First-principles data

Tc$_{\mathrm{Si}}$ in 4H-silicon carbide [No. 186] (4H polytype, charge 0, spin 1/2, on the quasi-cubic site of Si, about C1 symmetry, nucleus: C with 3 Si at 1.87 to 1.88 Å and 1 Tc at 2.04 Å, 2.04 Å from the atom with the most spin) was studied in PBEsol on HSE06 geometries, where its isotropic ¹³C hyperfine coupling a equals -10.4 MHz, its axial ¹³C hyperfine coupling b (A∥ = a + 2b) equals 2.04 MHz and its net spin on the atom (in its Voronoi cell) equals 0.023 electrons.
Al on Si's site next to a vacancy of N in Si2N2O [Cmc21] (in its lowest form at each charge) was studied in DD-r2SCAN (remark: the supercell may bias an open shell's anisotropy; not checked against measurements), where its lowest principal value of the elastic dipole (positive if it expands the crystal) (charge -1, Fermi level at the valence band top) equals -5.2 eV, its middle principal value of the elastic dipole (positive if it expands the crystal) (charge -1, Fermi level at the valence band top) equals 7.5 eV and its highest principal value of the elastic dipole (positive if it expands the crystal) (charge -1, Fermi level at the valence band top) equals 14.9 eV.
Within HSE06 ΔSCF on r2SCAN+rVV10 geometries, a C atom (in C5H5Mg; bonded to H, 2 C and Mg; one of 5 alike) of the adsorbed product of the step O-H* + MgCp2 → O-Mg(C5H5)* + CpH on hydroxylated ($\bar{1}$11) surface of monoclinic HfO$_{2}$ (2.3 terminal OH/nm², 2.3 bridging OH/nm², 2.3 H$_{2}$O/nm²) (coverage = 0.76/nm2) (remark: its lab check passed, but had no case like this; the product may have lower forms) is found to have a core-level C 1s binding energy (from the vacuum level of the adsorbate-free surface, calibrated to one measured line) of 288.90 eV.
The H$_{\mathrm{i}}$–Na$_{\mathrm{Sr}}$ center in tetragonal strontium titanium oxide (charge 0, atom: Na with 1 H at 2.21 Å, 10 O at 2.41 to 3.05 Å and 2 Ti at 3.05 to 3.07 Å, part of the defect) was studied in HSE06 ΔSCF on r2SCAN geometries (remark: such values missed their lab check, which had only other elements), where its core-level Na 1s binding-energy shift (relative to Na on Sr's site at charge -1) equals -0.14 eV.